- PtTe (No. 166): r2SCAN+rVV10 theoretical density 11.69 g/cc, atomization energy per atom 4.68 eV per atom, DOS(EF) 0.443 per eV per atom
- HfBe (No. 63): r²SCAN theoretical density 10.04 g/cc, formation energy with respect to competing phases 45 meV atom⁻¹, atomization energy per atom 5.19 eV per atom, DOS(EF) 0.84 per eV per atom
- NbO(PO4) (No. 85): r2SCAN+rVV10 theoretical density 4.11 g/cc, formation energy with respect to competing phases -51 meV atom⁻¹, atomization energy per atom 6.24 eV per atom
- Ni4Al3Si (No. 146): r²SCAN theoretical density 6.10 g/cc, formation energy with respect to competing phases 0 meV atom⁻¹, atomization energy per atom 4.89 eV per atom, DOS(EF) 0.24 per eV per atom
- Ba2ThC6 (No. 12): r2SCAN+rVV10 theoretical density 5.51 g/cc, formation energy with respect to competing phases 93 meV atom⁻¹, atomization energy per atom 6.47 eV per atom, DOS(EF) 0.21 per eV per atom
- Cs2Lu4Rh11 (No. 164): PBE theoretical density 7.65 g/cc, formation energy with respect to competing phases 112 meV atom⁻¹, atomization energy per atom 5.18 eV per atom, DOS(EF) 0.98 per eV per atom
- orthorhombic BaZn2As2: r²SCAN theoretical density 5.99 g/cc, formation energy with respect to competing phases -113 meV atom⁻¹, atomization energy per atom 2.98 eV per atom
- Li2MgO2 (No. 164): r²SCAN theoretical density 2.77 g/cc, formation energy with respect to competing phases 29 meV atom⁻¹, atomization energy per atom 4.46 eV per atom
- Nb5B8S2 (No. 164): r²SCAN theoretical density 6.02 g/cc, formation energy with respect to competing phases 4 meV atom⁻¹, atomization energy per atom 6.70 eV per atom, DOS(EF) 0.22 per eV per atom
- Sc3PdO (No. 221): r²SCAN theoretical density 5.22 g/cc, atomization energy per atom 5.43 eV per atom, DOS(EF) 0.787 per eV per atom
- Ba2Ir2Al (C2/c): PBE theoretical density 8.97 g/cc, atomization energy per atom 4.73 eV per atom, DOS(EF) 0.45 per eV per atom
- ThIrSb (No. 216): r2SCAN+D4 theoretical density 11.97 g/cc